Task: estimate the r²SCAN result for Sc4Pt2Ga5 (P2/m).
Answer: worst-axis ρ0λ 27.8 ×10⁻¹⁶ Ω m²

Task: estimate the r2SCAN+rVV10 result for inverse perovskite PbBa₃O.
Answer: imaginary part of the interband dielectric function at 3 eV 8.8 and imaginary part of the interband dielectric function at 5 eV 4.1

Task: estimate the r²SCAN result for ZnInSnS4 (Imma).
Answer: ⟨q_Bader⟩(Zn) 0.99 e, ⟨q_Bader⟩(In) 1.46 e, ⟨q_Bader⟩(Sn) 1.38 e and ⟨q_Bader⟩(S) -0.96 e

Q: What does r²SCAN give for SnInMgSc (Pmmm, No. 47) (remark: metallic, and in good metals electrons carry most of the heat)?
A: The Pugh ratio (K/G) is 2.19, the longitudinal wave speed cL is 4.24 km/s, the shear wave velocity is 2.26 km/s, the average sound speed v_avg is 2.52 km/s, the Debye temperature TD is 267 K and the minimum lattice thermal conductivity is 0.62 W/(m K).

Q: What does r²SCAN give for Pd₇Y₃ (C2/m, No. 12)?
A: The Y-4d N(EF) per eV per Y atom is 0.43 and the Pd-4d N(EF) per eV per Pd atom is 0.099.

Task: estimate the r2SCAN+rVV10 result for Bi₅Ca₈P (I-4, No. 82).
Answer: bulk modulus 40 GPa

Q: What does r2SCAN+rVV10 give for Ge₂AsTe₄ (C2/m, No. 12)?
A: The average Bader volume of Ge is 18.9 Å^3, the average Bader volume of As is 20.5 Å^3 and the average Bader volume of Te is 34.4 Å^3.

Q: What does r²SCAN give for MnIrGa (Pnma)?
A: The magnitude of the Ga quadrupole coupling constant is 19.9 MHz and the highest NQR transition frequency for Ga is 9.97 MHz.

Task: estimate the r2SCAN shifted to the HSE06 gap result for IrPdPbO₆ (P-31c, No. 163).
Answer: calculated absorption onset relative to the band gap 0.15 eV, photon energy at which the direct absorption coefficient reaches 10 μm⁻¹ 1.02 eV, α at 589 nm (direct transitions only) 38 per μm and ideal PCE at 0.5 μm absorber thickness (direct transitions only) 16.5 %

Q: What does r2SCAN+rVV10 give for CuCa₆N (C2/m, No. 12)?
A: The bare conduction-electron plasma energy Ep is 2.84 eV, the minimum unscreened plasma energy over polarizations is 2.64 eV, the lowest plasmon energy ħω_pl is 9.70 eV, the plasmonic quality factor −ε1/ε2 at 633 nm is 0.95, the solar absorptance αs (opaque) is 40 % and the luminous transmittance of a 10 nm thick film is 64 %.

Task: estimate the r²SCAN result for SnAgGeO₅ (C2/c, No. 15).
Answer: per-atom electron population of the occupied Ag(4d) states 9.4, normalized first moment of the occupied Ag 4d projected density of states about the VBM -2.63 eV, per-atom electron population of the occupied Sn(5s) states 0.6, normalized first moment of the occupied Sn 5s projected density of states about the VBM -7.06 eV, per-atom electron population of the occupied Sn(5p) states 0.9 and normalized first moment of the occupied Sn 5p projected density of states about the VBM -4.43 eV

Task: estimate the r2SCAN+rVV10 result for CsRb2YBr6 (P21/c).
Answer: hole mass 7° off the ab-plane normal 4.6 m₀, effective mass of holes at 7° to the a-axis 16 m₀ and hole effective mass along [010] 18 m₀

Task: estimate the r²SCAN result for TiTaP (Pnma).
Answer: average Bader volume of Ti 10.9 Å^3, average Bader volume of Ta 16.3 Å^3 and average Bader volume of P 18.9 Å^3

Q: What does r²SCAN give for TaTi₂Ge₂ (P4/mbm, No. 127)?
A: The ratio of absorption cross-section to particle volume for a small sphere suspended in water at wavelengths of 400 to 700 nm is 14 μm²/μm³ and the ratio of absorption cross-section to particle volume for a small sphere suspended in water at wavelengths of 700 to 1350 nm is 5.1 μm²/μm³.

Task: estimate the r2SCAN+U result for CsRbPuBr6 (Cc).
Answer: size of the spin moment per plutonium atom with spin-orbit interaction included 3.82 μ_B and total ms (with SOC) 3.87 μB per formula unit

Q: What does r²SCAN give for ordered Zr₂.₅Ti₀.₅Zn₂ (P4/mmm, No. 123) (remark: metallic, and in good metals electrons carry most of the heat)?
A: The Pugh ratio (K/G) is 2.61, the longitudinal wave speed cL is 4.93 km/s, the shear wave velocity is 2.48 km/s, the average sound speed v_avg is 2.78 km/s, the Debye temperature TD is 311 K and the minimum lattice thermal conductivity is 0.78 W/(m K).

Task: estimate the HSE06 result for Ru₂AgBa₃O₉ (P-3m1, No. 164).
Answer: calculated band gap Eg 0.0 eV

Task: estimate the r2SCAN + spin-orbit coupling result for BaSbO₃ (R-3, No. 148).
Answer: hole-band spin splitting 0.00 meV, valence-band spin-splitting strength αv 0.00 eV Å, magnitude of the conduction-band spin splitting 0.00 meV and spin-splitting parameter α of the conduction band 0.00 eV Å

Task: estimate the r²SCAN result for GaPtNb (F-43m, No. 216).
Answer: modulus of rigidity 74.4 GPa, Young's modulus of elasticity 196 GPa, Poisson's coefficient ν 0.32, volumetric mass density 10.9 g/cc, incompressibility K 182 GPa and universal anisotropic index 0.46

Q: What does r2SCAN+rVV10 shifted to the HSE06 gap give for SnO2Se2Cl8 (C2/c)?
A: The long-wavelength limit of the optical refractive index n∞ is 1.90, the ion-clamped dielectric constant is 3.60, the RI at 589 nm is 1.95, the Δn (long-wavelength limit) is 0.123, the birefringence at 589 nm is 0.143 and the Abbe value is 21.

Task: estimate the r²SCAN result for Pd₃IrCa₂Ge₄ (P-4m2, No. 115).
Answer: imaginary part of the interband dielectric function at 0.5 eV 44, imaginary part of the interband dielectric function at 0.75 eV 50, imaginary part of the interband dielectric function at 1 eV 34, imaginary part of the interband dielectric function at 1.25 eV 32, imaginary part of the interband dielectric function at 1.5 eV 22 and imaginary part of the interband dielectric function at 2 eV 16

Q: What does r2SCAN+U give for PtFe₂O₆ (Pnnm, No. 58)?
A: The free-carrier plasma frequency is 0.64 eV, the RMS Fermi velocity is 0.91 ×10⁵ m/s, the ρλ is 118 ×10⁻¹⁶ Ω m², the plasma frequency along the direction where it is lowest is 0.38 eV, the ωp,max is 0.83 eV and the best-axis ρλ is 70.6 ×10⁻¹⁶ Ω m².

Task: estimate the r2SCAN+rVV10 result for BiPr₃Cs₄S₈ (R-3m, No. 166).
Answer: mean atomic volume 31 Å^3/atom

Q: What does r2SCAN+rVV10 give for Cu₂SbTe₂ (P6₃/mmc, No. 194)?
A: The calculated band gap Eg is 0.0 eV.